Simulation summary

DFT-r2SCAN gives Eu$_{2}$HF$_{3}$ [Pmn2$_{1}$] a largest atomic moment of 6.72 μB, a magnetisation of 1.85 T and a lead of parallel spins over the best other order of 3 meV per magnetic atom.
DFT-r2SCAN predicts that Mn$_{3}$Ru$_{3}$AlAs$_{2}$ [P-62m] has a largest atomic moment of 3.86 μB, a magnetisation of 1.12 T, a size of the spin polarisation at Fermi level of 62 % and a lead of parallel spins over the best other order of 70 meV per magnetic atom.
r2SCAN+U gives lanthanum chromate(V) [I4_1/amd] a largest atomic moment of 0.75 μB, a magnetisation of 0.00 T and a lead of parallel spins over the best other order of -9 meV per magnetic atom.
DFT-r2SCAN predicts that MnNi$_{2}$Be$_{2}$ [P4mm] (remark: the magnetic order is undecided) has a largest atomic moment of 3.55 μB, a magnetisation of 0.15 T and a size of the spin polarisation at Fermi level of 27 %.
DFT-r2SCAN predicts that KFe$_{2}$F$_{6}$ [Cmmm] has a largest atomic moment of 3.70 μB, a magnetisation of 0.00 T and a lead of parallel spins over the best other order of -90.4 meV per magnetic atom.
r2SCAN+U gives CuNiF4 [I41md] a largest atomic moment of 1.73 μB, a magnetisation of 0.00 T and a lead of parallel spins over the best other order of -22 meV per magnetic atom.
DFT-PBE predicts that Cs2AgMoCl6 [Fm-3m] has a largest atomic moment of 2.02 μB, a magnetisation of 0.00 T and a lead of parallel spins over the best other order of -4 meV per magnetic atom.
r2SCAN+U gives KCoIO6 [P312] (remark: the magnetic order is undecided) a largest atomic moment of 0.93 μB, a magnetisation of 0.09 T and a lead of parallel spins over the best other order of 0.0 meV per magnetic atom.
r2SCAN+rVV10 gives TaVO$_{4}$ [I4$_{1}$md] a largest atomic moment of 1.50 μB, a magnetisation of 0.35 T and a lead of parallel spins over the best other order of 10 meV per magnetic atom.
DFT-r2SCAN gives SrLaFeO$_{4}$ [I4mm] a largest atomic moment of 3.71 μB, a magnetisation of 0.00 T and a lead of parallel spins over the best other order of -249 meV per magnetic atom. Measurements on SrLaFeO4 (K2NiF4 type, I4/mmm) find an ordered moment of 4.96 μB (single crystal, for Fe).
r2SCAN+U gives RbMnF$_{6}$ [P-1] (remark: the magnetic order is undecided) a largest atomic moment of 1.86 μB, a magnetisation of 0.20 T and a lead of parallel spins over the best other order of 1 meV per magnetic atom.
DFT-r2SCAN predicts that Cr$_{2}$WO$_{6}$ [P-31m] has a largest atomic moment of 2.30 μB, a magnetisation of 0.00 T and a lead of parallel spins over the best other order of -113 meV per magnetic atom. When Cr2WO6 (P42/mnm) is measured, the ordered moment is 2.14 μB (for Cr, 4.2 K).
r2SCAN+U gives CsNiF$_{6}$ [P-1] a largest atomic moment of 2.15 μB and a magnetisation of 0.45 T.
r2SCAN+rVV10 gives RbCrTe$_{2}$ [R3m] (remark: the magnetic order is undecided) a largest atomic moment of 3.24 μB, a magnetisation of 0.29 T and a lead of parallel spins over the best other order of 0.0 meV per magnetic atom.
DFT-PBE predicts that Li2FeSiO4 [Pmn21] has a largest atomic moment of 3.17 μB, a magnetisation of 0.00 T and a lead of parallel spins over the best other order of -9 meV per magnetic atom.
r2SCAN+U predicts that Li$_{3}$Co$_{3}$Cr$_{2}$O$_{8}$ [F222] has a largest atomic moment of 2.95 μB, a magnetisation of 0.00 T and a lead of parallel spins over the best other order of -21 meV per magnetic atom.
DFT-r2SCAN predicts that CeNi2B2C [I4/mmm] has a largest atomic moment of 0.49 μB, a magnetisation of 0.09 T, a size of the spin polarisation at Fermi level of 20 % and a lead of parallel spins over the best other order of 11 meV per magnetic atom.
r2SCAN+rVV10 predicts that (NH4)2V2HCl5 [Pm] has a largest atomic moment of 1.85 μB, a magnetisation of 0.00 T and a lead of parallel spins over the best other order of -231 meV per magnetic atom.
DFT-r2SCAN gives CeYPt$_{4}$ [F-43m] (remark: the magnetic order is undecided) a largest atomic moment of 0.91 μB, a magnetisation of 0.10 T, a size of the spin polarisation at Fermi level of 43 % and a lead of parallel spins over the best other order of 3.5 meV per magnetic atom.
r2SCAN+rVV10 predicts that CuCrSnSe$_{4}$ [Imma] has a largest atomic moment of 2.91 μB, a magnetisation of 0.00 T and a lead of parallel spins over the best other order of -9 meV per magnetic atom.
r2SCAN+rVV10 gives K3GdF6 [P-3m1] (remark: the magnetic order is undecided) a largest atomic moment of 6.83 μB, a magnetisation of 0.48 T and a lead of parallel spins over the best other order of 0.0 meV per magnetic atom.
r2SCAN+U predicts that LiMoF$_{6}$ [P-1] (remark: the magnetic order is undecided) has a largest atomic moment of 0.53 μB, a magnetisation of 0.11 T and a lead of parallel spins over the best other order of 0.0 meV per magnetic atom.
DFT-r2SCAN predicts that YbUN$_{2}$ [I4$_{1}$/amd] has a largest atomic moment of 1.35 μB, a magnetisation of 0.00 T, a size of the spin polarisation at Fermi level of 0.0 % and a lead of parallel spins over the best other order of -14 meV per magnetic atom.
DFT-HSE06 predicts that Cs$_{2}$HgPdF$_{6}$ [Fm-3m] has a largest atomic moment of 1.44 μB, a magnetisation of 0.00 T and a lead of parallel spins over the best other order of -23 meV per magnetic atom.
r2SCAN+U gives Mg$_{2}$NiRhO$_{6}$ [R3] a largest atomic moment of 1.39 μB, a magnetisation of 0.12 T and a size of the spin polarisation at Fermi level of 100 %.
DFT-r2SCAN gives ThIr$_{2}$As$_{2}$ [P4/nmm] (remark: the magnetic order is undecided) a largest atomic moment of 0.40 μB, a magnetisation of 0.00 T, a size of the spin polarisation at Fermi level of 0.0 % and a lead of parallel spins over the best other order of -2 meV per magnetic atom.
DFT-r2SCAN gives HfFeAs [Pnma] a largest atomic moment of 2.46 μB, a magnetisation of 0.00 T, a size of the spin polarisation at Fermi level of 0.0 % and a lead of parallel spins over the best other order of -32 meV per magnetic atom.
DFT-r2SCAN predicts that NaFe$_{2}$O$_{3}$ [P-1] has a largest atomic moment of 3.59 μB, a magnetisation of 0.02 T, a size of the spin polarisation at Fermi level of 4 % and a lead of parallel spins over the best other order of -16 meV per magnetic atom.
DFT-r2SCAN predicts that Ba8Ni [I-4m2] has a largest atomic moment of 0.16 μB, a magnetisation of 0.01 T, a size of the spin polarisation at Fermi level of 10 % and a lead of parallel spins over the best other order of 78 meV per magnetic atom.
DFT-r2SCAN predicts that BaAgPb [P6$_{3}$/mmc] has a largest atomic moment of 0.14 μB, a magnetisation of 0.07 T, a size of the spin polarisation at Fermi level of 38 % and a lead of parallel spins over the best other order of 38 meV per magnetic atom.
DFT-r2SCAN predicts that TlCrHfSe$_{4}$ [P2/m] has a largest atomic moment of 2.94 μB, a magnetisation of 0.00 T and a lead of parallel spins over the best other order of -8 meV per magnetic atom.
DFT-r2SCAN gives Gd$_{2}$ReO$_{5}$ [I4/m] a largest atomic moment of 6.86 μB, a magnetisation of 0.00 T and a lead of parallel spins over the best other order of -2 meV per magnetic atom.